First-principles data

formula & system & theory & remark & result \\
\hline
F + Ir system (two neutral atoms in free space) & lowest potential curve found, separated-atom asymptote set to zero & scalar-relativistic MP2 & not checked against measurements & two-body interaction energy at 0.6 Å separation 548.3 eV; two-body interaction energy at 0.7 Å separation 303.5 eV \\
Xe + Hg system (two neutral atoms in free space) & lowest potential curve found, separated-atom asymptote set to zero & scalar-relativistic r2SCAN & not checked against measurements & two-body interaction energy at 2.6 Å separation 1.369 eV; two-body interaction energy at 2.8 Å separation 0.737 eV; two-body interaction energy at 3 Å separation 0.381 eV; two-body interaction energy at 3.25 Å separation 0.150 eV; two-body interaction energy at 3.5 Å separation 0.045 eV; two-body interaction energy at 3.75 Å separation 0.001 eV \\
Cl + K system (two neutral atoms in free space) & lowest potential curve found, separated-atom asymptote set to zero & scalar-relativistic r2SCAN & not checked against measurements & two-body interaction energy at 0.45 Å separation 1018.5 eV; two-body interaction energy at 0.5 Å separation 769.2 eV; two-body interaction energy at 0.6 Å separation 472.1 eV; two-body interaction energy at 0.7 Å separation 311.7 eV; two-body interaction energy at 0.8 Å separation 207.0 eV; two-body interaction energy at 0.9 Å separation 134.3 eV \\
an isolated pair of neutral S and Ti atoms & lowest electronic state found, relative to the separate atoms & scalar-relativistic CCSD(T) & not checked against measurements & two-body interaction energy at 0.45 Å separation 1041.2 eV; two-body interaction energy at 0.5 Å separation 781.3 eV; two-body interaction energy at 0.6 Å separation 468.4 eV; two-body interaction energy at 0.7 Å separation 299.5 eV; two-body interaction energy at 0.8 Å separation 187.6 eV; two-body interaction energy at 0.9 Å separation 114.4 eV \\
Be + Sn system (two neutral atoms in free space) & lowest potential curve found, separated-atom asymptote set to zero & scalar-relativistic MP2 & not checked against measurements & two-body interaction energy at 0.4 Å separation 811.9 eV; two-body interaction energy at 0.45 Å separation 600.7 eV; two-body interaction energy at 0.5 Å separation 457.9 eV; two-body interaction energy at 0.6 Å separation 274.9 eV; two-body interaction energy at 0.7 Å separation 165.2 eV; two-body interaction energy at 0.8 Å separation 101.7 eV \\
C + Zn system (two neutral atoms in free space) & lowest potential curve found, separated-atom asymptote set to zero & scalar-relativistic Hartree-Fock & not checked against measurements & two-body interaction energy at 1.5 Å separation 2.263 eV; two-body interaction energy at 1.6 Å separation 0.869 eV; two-body interaction energy at 1.8 Å separation -0.457 eV \\
Ru + I system (two neutral atoms in free space) & lowest potential curve found, separated-atom asymptote set to zero & scalar-relativistic ωB97M-V & not checked against measurements & two-body interaction energy at 2.4 Å separation -2.886 eV \\
an isolated pair of neutral O atoms & lowest electronic state found, relative to the separate atoms & scalar-relativistic ωB97M-V & not checked against measurements & two-body interaction energy at 0.3 Å separation 687.3 eV; two-body interaction energy at 0.35 Å separation 479.9 eV; two-body interaction energy at 0.4 Å separation 335.1 eV; two-body interaction energy at 0.45 Å separation 233.8 eV; two-body interaction energy at 0.5 Å separation 163.4 eV; two-body interaction energy at 0.6 Å separation 79.52 eV \\
an isolated pair of neutral B and Ne atoms & lowest electronic state found, relative to the separate atoms & scalar-relativistic LDA & not checked against measurements & two-body interaction energy at 0.05 Å separation 10371.0 eV; two-body interaction energy at 0.07 Å separation 6647.0 eV; two-body interaction energy at 0.1 Å separation 3989.3 eV; two-body interaction energy at 0.125 Å separation 2811.9 eV; two-body interaction energy at 0.15 Å separation 2066.8 eV; two-body interaction energy at 0.2 Å separation 1220.2 eV \\
B + Mn system (two neutral atoms in free space) & lowest potential curve found, separated-atom asymptote set to zero & scalar-relativistic r2SCAN & not checked against measurements & two-body interaction energy at 0.35 Å separation 749.8 eV; two-body interaction energy at 0.4 Å separation 536.1 eV; two-body interaction energy at 0.45 Å separation 394.9 eV; two-body interaction energy at 0.5 Å separation 294.9 eV; two-body interaction energy at 0.6 Å separation 163.9 eV; two-body interaction energy at 0.7 Å separation 90.53 eV \\
Kr + Hg system (two neutral atoms in free space) & lowest potential curve found, separated-atom asymptote set to zero & scalar-relativistic r2SCAN & not checked against measurements & two-body interaction energy at 0.35 Å separation 9832.7 eV; two-body interaction energy at 0.4 Å separation 6790.4 eV; two-body interaction energy at 0.45 Å separation 4787.6 eV; two-body interaction energy at 0.5 Å separation 3406.6 eV; two-body interaction energy at 0.6 Å separation 1831.6 eV; two-body interaction energy at 0.7 Å separation 1068.5 eV \\
La + Os system (two neutral atoms in free space) & lowest potential curve found, separated-atom asymptote set to zero & scalar-relativistic CCSD(T) & not checked against measurements; lacks spin-orbit coupling, which matters here & two-body interaction energy at 1.1 Å separation 195.8 eV; two-body interaction energy at 1.2 Å separation 119.6 eV; two-body interaction energy at 1.3 Å separation 72.14 eV; two-body interaction energy at 1.4 Å separation 42.27 eV; two-body interaction energy at 1.5 Å separation 23.35 eV; two-body interaction energy at 1.6 Å separation 11.42 eV \\
Sr + Bi system (two neutral atoms in free space) & lowest potential curve found, separated-atom asymptote set to zero & scalar-relativistic CCSD(T) & not checked against measurements & two-body interaction energy at 0.45 Å separation 5180.3 eV; two-body interaction energy at 0.5 Å separation 3710.0 eV; two-body interaction energy at 0.6 Å separation 2049.9 eV; two-body interaction energy at 0.7 Å separation 1215.4 eV; two-body interaction energy at 0.8 Å separation 741.3 eV; two-body interaction energy at 0.9 Å separation 462.5 eV \\
N + Cu system (two neutral atoms in free space) & lowest potential curve found, separated-atom asymptote set to zero & scalar-relativistic LDA & not checked against measurements & two-body interaction energy at 0.4 Å separation 810.4 eV; two-body interaction energy at 0.45 Å separation 566.5 eV; two-body interaction energy at 0.5 Å separation 398.6 eV; two-body interaction energy at 0.6 Å separation 206.6 eV; two-body interaction energy at 0.7 Å separation 114.0 eV; two-body interaction energy at 0.8 Å separation 65.73 eV \\
Xe + Os system (two neutral atoms in free space) & lowest potential curve found, separated-atom asymptote set to zero & scalar-relativistic Hartree-Fock & not checked against measurements; lacks spin-orbit coupling, which matters here & two-body interaction energy at 3.25 Å separation 0.449 eV \\
Pd + Pt system (two neutral atoms in free space) & lowest potential curve found, separated-atom asymptote set to zero & scalar-relativistic CCSD(T) & not checked against measurements; lacks spin-orbit coupling, which matters here & two-body interaction energy at 1.8 Å separation 4.391 eV; two-body interaction energy at 2 Å separation -0.057 eV; two-body interaction energy at 2.2 Å separation -1.480 eV \\
N + Au system (two neutral atoms in free space) & lowest potential curve found, separated-atom asymptote set to zero & scalar-relativistic CCSD(T) & not checked against measurements & two-body interaction energy at 1.8 Å separation -1.505 eV \\
O + Ca system (two neutral atoms in free space) & lowest potential curve found, separated-atom asymptote set to zero & scalar-relativistic Hartree-Fock & not checked against measurements & two-body interaction energy at 0.8 Å separation 75.93 eV; two-body interaction energy at 0.9 Å separation 44.61 eV; two-body interaction energy at 1 Å separation 27.35 eV; two-body interaction energy at 1.1 Å separation 17.12 eV; two-body interaction energy at 1.2 Å separation 10.72 eV; two-body interaction energy at 1.3 Å separation 6.469 eV \\
Y + Lu system (two neutral atoms in free space) & lowest potential curve found, separated-atom asymptote set to zero & scalar-relativistic MP2 & not checked against measurements & two-body interaction energy at 1 Å separation 214.3 eV; two-body interaction energy at 1.1 Å separation 135.2 eV; two-body interaction energy at 1.2 Å separation 87.30 eV; two-body interaction energy at 1.3 Å separation 56.68 eV; two-body interaction energy at 1.4 Å separation 36.95 eV; two-body interaction energy at 1.5 Å separation 24.17 eV \\
Li + Re system (two neutral atoms in free space) & lowest potential curve found, separated-atom asymptote set to zero & scalar-relativistic Hartree-Fock & not checked against measurements; lacks spin-orbit coupling, which matters here & two-body interaction energy at 2.2 Å separation 1.154 eV \\
Fe + Ni system (two neutral atoms in free space) & lowest potential curve found, separated-atom asymptote set to zero & scalar-relativistic CCSD(T) & not checked against measurements; less sure, as one determinant describes the pair poorly & two-body interaction energy at 0.5 Å separation 1156.8 eV; two-body interaction energy at 1.5 Å separation 4.433 eV; two-body interaction energy at 1.6 Å separation 2.081 eV; two-body interaction energy at 1.8 Å separation 0.042 eV \\
Se + Te system (two neutral atoms in free space) & lowest potential curve found, separated-atom asymptote set to zero & scalar-relativistic Hartree-Fock & not checked against measurements & two-body interaction energy at 0.7 Å separation 881.6 eV; two-body interaction energy at 0.8 Å separation 538.3 eV; two-body interaction energy at 0.9 Å separation 331.6 eV; two-body interaction energy at 1 Å separation 210.6 eV; two-body interaction energy at 1.1 Å separation 138.1 eV; two-body interaction energy at 1.2 Å separation 92.50 eV \\
C + Hg system (two neutral atoms in free space) & lowest potential curve found, separated-atom asymptote set to zero & scalar-relativistic PBE0 & not checked against measurements & two-body interaction energy at 1.1 Å separation 33.78 eV; two-body interaction energy at 1.2 Å separation 20.85 eV; two-body interaction energy at 1.3 Å separation 12.62 eV; two-body interaction energy at 1.4 Å separation 7.370 eV; two-body interaction energy at 1.5 Å separation 4.038 eV; two-body interaction energy at 1.6 Å separation 1.948 eV \\
an isolated pair of neutral H and Ne atoms & lowest electronic state found, relative to the separate atoms & scalar-relativistic Hartree-Fock & not checked against measurements & two-body interaction energy at 0.05 Å separation 2137.5 eV; two-body interaction energy at 0.07 Å separation 1381.4 eV; two-body interaction energy at 0.1 Å separation 843.0 eV; two-body interaction energy at 0.125 Å separation 604.0 eV; two-body interaction energy at 0.15 Å separation 450.3 eV; two-body interaction energy at 0.2 Å separation 267.9 eV \\
Lu + Ir system (two neutral atoms in free space) & lowest potential curve found, separated-atom asymptote set to zero & scalar-relativistic r2SCAN & not checked against measurements; lacks spin-orbit coupling, which matters here & two-body interaction energy at 1.8 Å separation -1.733 eV; two-body interaction energy at 2 Å separation -4.637 eV \\
Al + P system (two neutral atoms in free space) & lowest potential curve found, separated-atom asymptote set to zero & scalar-relativistic LDA & not checked against measurements & two-body interaction energy at 0.125 Å separation 9963.5 eV; two-body interaction energy at 0.15 Å separation 7326.7 eV; two-body interaction energy at 0.2 Å separation 4287.6 eV; two-body interaction energy at 0.25 Å separation 2692.2 eV; two-body interaction energy at 0.3 Å separation 1797.2 eV; two-body interaction energy at 0.35 Å separation 1269.4 eV \\
F + Bi system (two neutral atoms in free space) & lowest potential curve found, separated-atom asymptote set to zero & scalar-relativistic MP2 & not checked against measurements; lacks spin-orbit coupling, which matters here & two-body interaction energy at 1.5 Å separation 3.305 eV; two-body interaction energy at 1.6 Å separation -0.154 eV; two-body interaction energy at 1.8 Å separation -3.291 eV \\
Li + Zn system (two neutral atoms in free space) & lowest potential curve found, separated-atom asymptote set to zero & scalar-relativistic LDA & not checked against measurements & two-body interaction energy at 2.2 Å separation 0.000 eV; two-body interaction energy at 2.4 Å separation -0.216 eV; two-body interaction energy at 2.6 Å separation -0.304 eV \\
an isolated pair of neutral Cu and Bi atoms & lowest electronic state found, relative to the separate atoms & scalar-relativistic Hartree-Fock & not checked against measurements; lacks spin-orbit coupling, which matters here & two-body interaction energy at 1.8 Å separation 6.111 eV; two-body interaction energy at 2 Å separation 2.348 eV; two-body interaction energy at 2.2 Å separation 0.696 eV \\
Y + Nb system (two neutral atoms in free space) & lowest potential curve found, separated-atom asymptote set to zero & scalar-relativistic CCSD(T) & not checked against measurements & two-body interaction energy at 1.5 Å separation 18.86 eV; two-body interaction energy at 1.6 Å separation 10.57 eV; two-body interaction energy at 2 Å separation -0.912 eV \\
S + Sb system (two neutral atoms in free space) & lowest potential curve found, separated-atom asymptote set to zero & scalar-relativistic r2SCAN & not checked against measurements & two-body interaction energy at 2 Å separation -2.887 eV; two-body interaction energy at 2.2 Å separation -3.615 eV \\
an isolated pair of neutral Na and W atoms & lowest electronic state found, relative to the separate atoms & scalar-relativistic LDA & not checked against measurements & two-body interaction energy at 0.6 Å separation 639.7 eV; two-body interaction energy at 0.7 Å separation 364.9 eV; two-body interaction energy at 0.8 Å separation 221.1 eV \\